Task: estimate the PBEsol result for YTiF$_6$ in No. 225 (-0.5% biaxial strain parallel to (110)).
Answer: density of states within about 0.2 eV of the Fermi level 0.871 states/eV per atom, spin polarisation near the Fermi level 100 %, largest spin moment on one atom 0.682 μB, energy relative to the unstrained cell 0.361 meV/atom and mean in-plane stress, positive in tension -0.721 GPa